First-principles data

At the rVV10 level, a two-dimensional (2D) nanosheet of In2SSe2 [C2/m, no. 12] (1 layer thick) shows an electron affinity of 4.90 eV.

At the rVV10 level, a two-dimensional (2D) nanosheet of chromium sulfide chloride [Pmmn, no. 59] (1 layer thick) shows an electron affinity of 5.76 eV.

At the HISS level, the (11-20) facet of BaMgBiH [P3m1, no. 156] (t_film = 4.8 Å) shows an electron affinity of 2.44 eV.

According to rSCAN, the (010) surface of Sr3SSe2 [Immm] (6.1 Å film) has an electron affinity of 1.86 eV.

According to r2SCAN meta-GGA, the (110) surface of LaRu2AlO6 [Pmn21] (8.9 Å film) has an electron affinity of 3.88 eV.

At the DFT (PBEsol) level, the (100) facet of zinc selenide [Pmmn, no. 59] (t_film = 8.0 Å) shows an electron affinity of 3.96 eV. As measured, ZnSe (F-43m) has an electron affinity of 4.09 eV (300 K).

According to HSE06 hybrid DFT, the (11-20) facet of SrCaNCl [R3m, no. 160] (t_film = 11.2 Å) has an electron affinity of 1.34 eV.

According to HSE06 hybrid DFT, the (110) facet of sodium gallate [I-42d, no. 122] (t_film = 3.7 Å) has an electron affinity of 1.87 eV.